First-principles data

Compound	Space group	Functional	Remark	Result	measured
Nb₃Ge₂	P4/mbm	r2SCAN meta-GGA	-	electrons per atom (filled shells, Nb 4d) 4.3; band centre from the Fermi level (filled shells, Nb 4d) -2.67 eV; electrons per atom (filled shells, Ge 4s) 1.2; band centre from the Fermi level (filled shells, Ge 4s) -10.07 eV; electrons per atom (filled shells, Ge 4p) 2.8; band centre from the Fermi level (filled shells, Ge 4p) -4.15 eV	-
Ni₄Au₂Ge₇	C2/m	r2SCAN meta-GGA	-	interband ε2 (0.5 eV) 71; interband ε2 (0.75 eV) 55; interband ε2 (1 eV) 44; interband ε2 (1.25 eV) 36; interband ε2 (1.5 eV) 33; interband ε2 (2 eV) 27	-
RhIrPd	P-3m1	r2SCAN meta-GGA	-	nearest neighbours (Rh–Ir) 2.68 Å; nearest neighbours (Pd–Pd) 2.72 Å	-
K₂CeCoO₄	I-4	r2SCAN+U	-	hole mass (in the ab plane) 3.9 m_e; hole mass (along c) 6.7 m_e	-
YRhGe3	I4mm	r2SCAN meta-GGA	-	nearest neighbours (Rh–Ge) 2.36 Å; nearest neighbours (Y–Ge) 3.15 Å	-
Hf₇Co₂Sn₂	Imm2	r2SCAN meta-GGA	-	mean Bader charge (Hf) 1.05 e; mean Bader charge (Co) -2.22 e; mean Bader charge (Sn) -1.45 e	-
Sr₂YBiO₆	Fm-3m	r2SCAN meta-GGA	-	mean Bader charge (Sr) 1.66 e; mean Bader charge (Y) 2.21 e; mean Bader charge (Bi) 2.67 e; mean Bader charge (O) -1.37 e	-
monoclinic neodymium aluminum borate	C2/c	r2SCAN meta-GGA	4f levels left out	energy above hull 0.0 meV/atom; density 4.15 g/cm³	NdAl3(BO3)4 (huntite, R32): density = 4.15 g/cm³ (from lattice constants)
Ta₂Ni₃Ir₃	Pmmm	r2SCAN meta-GGA	-	resistivity times mean free path along worst axis 21.6 ×10⁻¹⁶ Ω m²	-
Sc₄Ga₅Si₂	P2/m	r2SCAN meta-GGA	-	colour CIELAB (L*) 78; colour CIELAB (a*) 1; colour CIELAB (b*) -1; colour CIELAB (C*) 2	-
Rb₂CaP₂O₆	R-3m	r2SCAN meta-GGA	-	computed least direct gap 6.16 eV	-
GdYCF2	P3m1	r2SCAN meta-GGA	-	electron mass (in the ab plane) 0.57 m_e; electron mass (along c) 0.97 m_e	-